Computed values

AgZn₂InPo₄ (I4̄2m, tetragonal); r2SCAN meta-GGA (remark: without spin-orbit coupling); calculated band gap Eg: 0.00 eV